| crystal | system | functional | remark | result |
|---|---|---|---|---|
| oxygen vacancy in amorphous mixed In–W oxide, metal ratio In:W = 5:1 | Fermi level at the conduction band edge, relative to ½O2 | HSE06 (relaxed in HSE06) | a learned potential made the glass; not checked against measurements; single trapped electrons weren't searched, and may be lower in hybrids; at some sites another trap is over 1 eV lower | standard deviation over sites of the formation energy (charge 0) 0.79 eV |
| an O vacancy in amorphous In-Hf oxide (In:Hf = 5:1) | Fermi level at the conduction band minimum, against ½O2 | HSE06 | a learned potential made the glass; not checked against measurements; some of its traps are shallow in r2SCAN, and may ionise in a larger cell | standard deviation over sites of the formation energy (charge 0) 0.48 eV |
| H interstitial in amorphous In-Hf-Zn-O (In:Hf:Zn = 3:1:2) | Fermi level at the conduction band edge, relative to ½H2 | HSE06 (relaxed in HSE06) | a learned potential made the glass; not checked against measurements | standard deviation over sites of the formation energy (charge +1) 0.27 eV; standard deviation over sites of the formation energy (charge -1, counting only the hydride at -1) 0.34 eV |
| oxygen vacancy in amorphous mixed In–Zn oxide, metal ratio In:Zn = 2:1 | Fermi level at the conduction band edge, relative to ½O2 | DD-PBE0 | a learned potential made the glass; not checked against measurements | standard deviation over sites of the formation energy (charge +2) 0.43 eV |
| single H substituting for one O in amorphous In–Mg oxide of composition In:Mg = 5:1 | EF at the CBM, chemical potentials referenced to ½O2 and ½H2 | HISS | a learned potential made the glass; not checked against measurements | standard deviation over sites of the formation energy (charge +1) 0.35 eV |
| single H substituting for one O in amorphous Sn–Zn oxide of composition Sn:Zn = 1:1 | EF at the CBM, chemical potentials referenced to ½O2 and ½H2 | HSE06 | a learned potential made the glass; not checked against measurements; some of its traps are shallow in r2SCAN, and may ionise in a larger cell | standard deviation over sites of the formation energy (charge -1) 0.48 eV |
| N on O's site in amorphous Ga-Zn oxide (Ga:Zn = 2:1) | Fermi level at the conduction band minimum, against ½N2 and ½O2 | HSE06 | a learned potential made the glass; not checked against measurements, and a related check on crystals missed; a single hole may be bound too weakly | standard deviation over sites of the formation energy (charge 0) 0.18 eV |
| O vacancy in amorphous In-Ga-Sn-Zn oxide (In:Ga:Sn:Zn = 2:1:1:2) | Fermi level at the conduction band edge, relative to ½O2 | DD-PBE0 | a learned potential made the glass; not checked against measurements | standard deviation over sites of the formation energy (charge +2) 0.74 eV |
| O-site F in amorphous In-Zn mixed oxide ([In]:[Zn] = 1:5) | EF at the CBM, chemical potentials referenced to ½F2 and ½O2 | HISS | a learned potential made the glass; not checked against measurements | standard deviation over sites of the formation energy (charge +1) 0.47 eV |
| interstitial F in amorphous Ga2O3 | Fermi level at the conduction band minimum, against ½F2 | DD-PBE0 | a learned potential made the glass; not checked against measurements | standard deviation over sites of the formation energy (charge -1) 0.28 eV |
| O-site F in amorphous In-Zn mixed oxide ([In]:[Zn] = 1:2) | EF at the CBM, chemical potentials referenced to ½F2 and ½O2 | DD-PBE0 | a learned potential made the glass; not checked against measurements; some sites trap no further electrons | standard deviation over sites of the formation energy (charge +1) 0.33 eV |